{"formula": "bare RuO2(110)", "case": "etch step HF(g) → F (on 1 Ru) + H (on 1 O) (HF splitting its H-F bond, starting over Ru and O), 1.18 nm² cell", "xc": "rev-vdW-DF2//r²SCAN+rVV10", "remark": "not checked against measurements; its electronic state is in doubt; r2SCAN+rVV10's magnetism here may be an artefact", "ΔE from the separated reactants to the product [eV]": -1.57}